DFT results

Task: estimate the SOGGA result for MgNiO₂ [P4/mmm, No. 123].
Answer: electronic density of states near the Fermi level (within about 0.2 eV) 0.417 states/eV per atom, average v_F 4.480 10⁵ m/s and maximum local spin moment 0.055 Bohr magnetons

Q: What does vdW-DF2 give for Ir₂NiW [I4/mmm, No. 139]?
A: The electronic density of states near the Fermi level (within about 0.2 eV) is 1.000 states/eV per atom and the average v_F is 3.259 10⁵ m/s.

Task: estimate the WC result for CaCuLaRh [Amm2, No. 38].
Answer: electronic density of states near the Fermi level (within about 0.2 eV) 0.630 states/eV per atom and average v_F 3.936 10⁵ m/s

Q: What does AM05 give for CN₂Nb₂Ta [Amm2, No. 38]?
A: The electronic density of states near the Fermi level (within about 0.2 eV) is 0.450 states/eV per atom.

Task: estimate the OFR2 result for AlCoGe [P4/nmm, No. 129] ((110) in-plane biaxial strain of +2%, no out-of-plane cell relaxation).
Answer: electronic density of states near the Fermi level (within about 0.2 eV) 0.372 states/eV per atom, spin polarization around the Fermi energy 33.85 %, maximum local spin moment 0.553 Bohr magnetons, elastic strain energy 10.11 meV per atom and mean biaxial stress (tension positive) 6.210 GPa

Q: What does r2SCAN+SOC give for I₂K₃N₄Na [Cm, No. 8]?
A: The electronic density of states near the Fermi level (within about 0.2 eV) is 0.606 states/eV per atom.

Q: What does SCAN give for NiSiV [Imma, No. 74] (lattice fixed to that of NbNiSi)?
A: The electronic density of states near the Fermi level (within about 0.2 eV) is 0.837 states/eV per atom.

Q: What does DFT-HSE06 give for Cu3Au-type InPt₃ ([001] axis strained uniaxially by +2.4%)?
A: The electronic density of states near the Fermi level (within about 0.2 eV) is 0.603 states/eV per atom, the average v_F is 4.825 10⁵ m/s, the elastic strain energy is 4.983 meV per atom and the tension-positive uniaxial stress is 3.941 GPa.

Task: estimate the optB88-vdW result for CNNbTi [R3m, No. 160] (at a pressure of 7.5 GPa).
Answer: electronic density of states near the Fermi level (within about 0.2 eV) 0.350 states/eV per atom and average v_F 6.232 10⁵ m/s

Task: estimate the DFT-PBEsol result for Al₅Hf [Cmmm, No. 65].
Answer: electronic density of states near the Fermi level (within about 0.2 eV) 0.528 states/eV per atom

Task: estimate the DFT-r2SCAN result for HgPdZr [P4/nmm, No. 129].
Answer: electronic density of states near the Fermi level (within about 0.2 eV) 0.474 states/eV per atom

Q: What does LDA (VWN) give for Co₃GaMg₂ [R3̄m, No. 166]?
A: The electronic density of states near the Fermi level (within about 0.2 eV) is 1.023 states/eV per atom, the spin polarization around the Fermi energy is -55.53 % and the maximum local spin moment is 1.208 Bohr magnetons.